Simulation summary

| Crystal | System | Functional | ¹⁷O HFC principal value A_ii (lowest in magnitude) [MHz] | Intermediate-magnitude principal value of the ¹⁷O hyperfine tensor [MHz] | Largest-magnitude principal value of the ¹⁷O hyperfine tensor [MHz] | Core-polarization contribution to the ¹⁷O isotropic hyperfine coupling constant [MHz] |
|---|---|---|---|---|---|---|
| monoclinic HfO2 | C_{O}–Li_{i} complex, charge 0, spin 1/2, on the O site with 4 Hf at a mean 2.20 Å, about C1 symmetry, nucleus: O with 4 Hf at 2.15 to 2.22 Å, 2.71 Å from the atom with the most spin | hybrid DFT (HSE06) | -2.76 | -2.93 | -13.7 | 2.57 |